Computed values

chlorine adatom on rhodium (110) | PBEsol (remark: not checked against measurements) | adatom binding energy relative to the free atom (negative = bound): -3.916 eV
single V atom adsorbed on V(110) | RPBE (remark: the same calculation in r2SCAN+rVV10 missed its lab check on metal adatoms; functionals disagree on its spin; the slab's magnetism may be an artefact) | adatom binding energy relative to the free atom (negative = bound): -4.122 eV
single Pd adatom on bare CoSi2(111), ending in a Si-Co-Si trilayer | RPBE (remark: the same calculation in r2SCAN+rVV10 missed its lab check on metal adatoms) | adatom binding energy relative to the free atom (negative = bound): -4.145 eV
one Al adatom on the Cu(100) surface biaxially compressed by 3% | RPBE (remark: the same calculation in r2SCAN+rVV10 missed its lab check on metal adatoms) | adatom binding energy relative to the free atom (negative = bound): -2.969 eV
Mn monomer on bare InAs(110) | HSE06+D3(BJ)//r2SCAN+rVV10 (remark: the same calculation in r2SCAN+rVV10 missed its lab check on metal adatoms; the adatom is metastable, as it's lower once it enters or rearranges the surface) | adatom binding energy relative to the free atom (negative = bound): -2.077 eV
Mn monomer on bare GaAs(110) | r2SCAN+rVV10 (remark: this method missed its lab check on metal adatoms) | adatom binding energy relative to the free atom (negative = bound): -2.333 eV
single Cu adatom on 1 ML pseudomorphic Ru/W(110) | PBEsol (remark: the same calculation in r2SCAN+rVV10 missed its lab check on metal adatoms; the clean slab's structure differs between functionals; the added element's arrangement is assumed) | adatom binding energy relative to the free atom (negative = bound): -3.621 eV
single Sn adatom on clean Si(100)-p(2×2) with buckled dimers | HSE06+D3(BJ)//r2SCAN+rVV10 (remark: the same calculation in r2SCAN+rVV10 missed its lab check on metal adatoms; D3's coefficients switch near this geometry) | adatom binding energy relative to the free atom (negative = bound): -3.474 eV
manganese adatom on palladium (100) | r2SCAN+rVV10 (remark: this method missed its lab check on metal adatoms; the slab's magnetism may be an artefact) | adatom binding energy relative to the free atom (negative = bound): -4.236 eV
single Ti adatom on graphene under 3% of biaxial tension | PBEsol (remark: the same calculation in r2SCAN+rVV10 missed its lab check on metal adatoms; a closer site of lower spin may have been missed) | adatom binding energy relative to the free atom (negative = bound): -2.478 eV
Co/Mo(2 ML)/Ta(110) (single adatom, pseudomorphic film) | RPBE (remark: the same calculation in r2SCAN+rVV10 missed its lab check on metal adatoms; the added element's arrangement is assumed) | adatom binding energy relative to the free atom (negative = bound): -3.763 eV
single cobalt adatom on Mo(110) whose surface layer is a quarter Pd | r2SCAN+rVV10 (remark: this method missed its lab check on metal adatoms; functionals disagree on its spin; the added element's arrangement is assumed) | adatom binding energy relative to the free atom (negative = bound): -4.169 eV
a single Mn adatom on monolayer h-BN under 1.5% of biaxial tension | HSE06+D3(BJ)//r2SCAN+rVV10 (remark: the same calculation in r2SCAN+rVV10 missed its lab check on metal adatoms) | adatom binding energy relative to the free atom (negative = bound): -0.305 eV
gallium adatom on platinum (111) | r2SCAN+rVV10 (remark: this method missed its lab check on metal adatoms; the program warned about an electronic state) | adatom binding energy relative to the free atom (negative = bound): -4.475 eV